Calculated properties

Q: What does PBEsol give for orthorhombic Rh₃Si₄ (Pnma)?
A: The phonon energy below which half of the resistivity at 77 K lies is 14 meV.

Task: estimate the r2SCAN result for orthorhombic Ti₄N₃ (Cmmm).
Answer: phonon energy below which half of the resistivity at 77 K lies 27 meV